{"formula": "AgCuPS4", "sg": "I-4", "xc": "SCAN+rVV10", "remark": "doubtful: it includes the strain energy of another functional's geometry", "formation energy [eV per atom]": -0.30}